Compound  Symmetry  Case  Method  Remark  Result
LaYS2  R-3m  -  r2SCAN  -  formation energy per atom -2.4 eV atom⁻¹
Ba2PdCuN  P4/mmm  -  r²SCAN+SOC  -  near-Fermi-level density of states (DOS, window half-width ≈ 0.4 eV) 0.255 states/eV per atom
Ba2Zn2O2SeTe (11-20)  P3m1  film 10.5 angstroms in thickness  PBEsol  -  electron affinity 2.2 eV
Zr5Ge3O  P-31m  Pb_Zr defect (8-fold site), 1 in every 30 substituted  HSE06  -  substitution energy 3.9 eV
monoclinic lanthanum orthotantalate  -  -  RS-DDH  -  calculated largest energy gap near the Fermi level 5.501 eV; calculated ε(lowest unoccupied) − ε(highest occupied) 5.501 eV
Ta4IrC2  P21/m  neutral V_Ta defect (3-fold site), 28-atom supercell, referenced to the pure elements  PBEsol  -  formation enthalpy 4.0 eV
CdZn2S2Te (11-20)  P3m1  film 6.1 angstroms in thickness  r²SCAN+D3(BJ)  -  electron affinity 3.6 eV
MgGa2 (1 1 0)  I4/mmm  film 4.3 angstroms in thickness  r²SCAN+SOC  doubtful  near-Fermi-level density of states (DOS, window half-width ≈ 0.2 eV) 0.476 states/eV per atom